First-principles data

When MnCuGa (P63/mmc) (+2.4% biaxial strain in the (11-20) plane, other dimensions held) is calculated with PBEsol, the net magnetization is 0.99 μ_B/atom. We ran PBEsol on AlCu2Ni (P4/mmm, no. 123) (at the lattice parameters of TiCu2Al) and found that its net magnetization is 0.00 μ_B/atom.